CsK2H6N3 [#8]; revTPSS (remark: doubtful: it includes the strain energy of another functional's geometry); mixing energy relative to CsH2N and KH2N in the Cm structure: 3.484 meV/atom